DFT results

## ScAgAuAl (space group F4̄3m, cubic)
r²SCAN results
volume: 17.5 Å³ per atom